First-principles data

Crystal	Theory	Remark	out-of-plane migration barrier through the layer, starting at the deepest site [eV]
single Ag atom on freestanding graphene with a double vacancy	r2SCAN+rVV10	not checked against measurements; leaving the opening costs more	2.11
single V atom on unsupported 1H-phase WS$_{2}$ monolayer with one W atom removed	RPBE on r2SCAN+rVV10 geometries	not checked against measurements; leaving the opening costs more	6.03
single ruthenium adatom on suspended monolayer MoTe$_{2}$ (1H polytype) without defects	RPBE on r2SCAN+rVV10 geometries	not checked against measurements	2.00
single vanadium adatom on suspended monolayer WSe$_{2}$ (1H polytype) without defects	rev-vdW-DF2 on r2SCAN+rVV10 geometries	not checked against measurements; the top is a crossing of two electronic states; assumes that the spin changes freely; a lower state that displaces an atom of the sheet isn't counted	1.42
single Zr atom on unsupported 1H-phase TaS$_{2}$ monolayer with one Ta atom removed	RPBE on rev-vdW-DF2 geometries	not checked against measurements; leaving the opening costs more	3.44
one Ti atom on free-standing pristine monolayer InSe	r2SCAN+rVV10	not checked against measurements; the highest hop lies on one face, not in the crossing; assumes that the spin changes freely; a lower state that displaces an atom of the sheet isn't counted	1.05
single Re adatom on a free-standing pristine GaS monolayer	RPBE on r2SCAN+rVV10 geometries	not checked against measurements; may not be converged; the highest hop lies on one face, not in the crossing	3.72
one Ir atom on free-standing monolayer 1T-SnS2 with one S vacancy in the upper face	r2SCAN+rVV10	not checked against measurements	2.97
one Ta atom on a free-standing octahedral (1T) PtS$_{2}$ monolayer missing one S atom from the upper face and a nearest S atom from the lower face	HSE06+rVV10 on r2SCAN+rVV10 geometries	not checked against measurements; may not be converged; the empty opening is metastable; a lower state that displaces an atom of the sheet isn't counted	1.73
single Cu atom on suspended single-layer InSe with one V_Se in the top face	r2SCAN+rVV10	not checked against measurements; leaving the opening costs more	1.16
one Y atom on free-standing monolayer 1H-TaS2 with one Ta vacancy	RPBE on rev-vdW-DF2 geometries	not checked against measurements; leaving the opening costs more	1.59
single Pt adatom on a free-standing pristine InSe monolayer	rev-vdW-DF2 on r2SCAN+rVV10 geometries	not checked against measurements	1.88
one Hf atom on free-standing monolayer 1T-PtS2 with one S vacancy in the upper face	HSE06+rVV10 on r2SCAN+rVV10 geometries	not checked against measurements; assumes that the spin changes freely; a lower state that displaces an atom of the sheet isn't counted; a site away from the opening is lower	3.69
single V adatom on a free-standing pristine GaSe monolayer	rev-vdW-DF2 on r2SCAN+rVV10 geometries	not checked against measurements; the highest hop lies on one face, not in the crossing	1.52
single Ti atom on suspended pristine single-layer 1H-WSe$_{2}$, 6% biaxial tension applied	RPBE on r2SCAN+rVV10 geometries	not checked against measurements; may not be converged; the highest hop lies on one face, not in the crossing; assumes that the spin changes freely	2.83
single Pd adatom on suspended graphene containing a divacancy with its 4 edge atoms alternately replaced by N and O	r2SCAN+rVV10	not checked against measurements; may not be converged; leaving the opening costs more	0.47